First-principles data

Calculations on interstitial C (0.5 Å outside the electrode's outer plane; nearest its centre are C at 0.0 Å, Al at 2.0 Å and Al at 2.0 Å) in a stack of Ti3AlC(001)/m-HfO2(001)/Ti3AlC(001) MIM structure with PBEsol on r2SCAN geometries (remark: atoms' shifts narrowly missed their lab check; one small model of the interface; the stack's own moments are left out) yield an initial-state ΔBE(Al 2p) due to the defect (single atom, lower ΔBE of 2 site types 2.0 Å from defect center) of 0.00 eV, an initial-state contribution to the defect-induced Al 2p binding-energy shift ΔEB of an individual atom 2.0 Å from the defect center (algebraically higher of 2 distinct shifts at that distance) of 0.06 eV, an initial-state contribution to the defect-induced Ti 2p binding-energy shift ΔEB, averaged over 2 atoms at a distance of 2.2 Å from the defect center of -0.09 eV, a change in initial-state Ti 2p binding energy caused by the defect at one atom 2.3 Å from its centre of -0.02 eV, a change in initial-state Hf 4f binding energy caused by the defect at one atom 2.6 Å from its centre of 0.08 eV and an initial-state ΔBE(O 1s) due to the defect (single atom, lower ΔBE of 2 site types 2.9 Å from defect center) of -0.25 eV.

Calculations on an O vacancy (charge -1; spin moment 1 μB; 1.8 Å into the amorphous Al2O3 from the interface at the C face (000-1) of 4H-SiC; nearest its centre are Al at 1.2 Å, Al at 1.8 Å and Al at 2.0 Å) in a stack of Al2O3/4H-SiC(0001) stack with PBEsol on HSE06 geometries (remark: atoms' shifts narrowly missed their lab check; one small model of the interface) yield a change in initial-state Al 2p binding energy caused by the defect at one atom 1.2 Å from its centre of -1.13 eV, a change in initial-state Al 2p binding energy caused by the defect at one atom 1.8 Å from its centre of -0.95 eV, a change in initial-state Al 2p binding energy caused by the defect at one atom 2.0 Å from its centre of -0.77 eV, an initial-state ΔBE(O 1s) due to the defect (single atom, lower ΔBE of 2 site types 2.4 Å from defect center) of -0.47 eV, an initial-state contribution to the defect-induced O 1s binding-energy shift ΔEB of an individual atom 2.4 Å from the defect center (algebraically higher of 2 distinct shifts at that distance) of -0.16 eV and a change in initial-state O 1s binding energy caused by the defect at one atom 2.6 Å from its centre of -0.31 eV.